Simulation summary

With r2SCAN+rVV10, we obtain for rhombohedral FrCeS2 (R-3m) an effective density of valence states at 300 K of 2.3e+21 per cm³, a distance to the next valence band of its spin of 1.99 eV and a distance to the valence top of the other spin of 2.04 eV.
Calculations on monoclinic BaMn2Fe4O11 (Cc) with r2SCAN+U yield an effective density of valence states at 300 K of 4.4e+19 per cm³, a distance to the next valence band of its spin of 0.00 eV and a distance to the valence top of the other spin of 0.31 eV.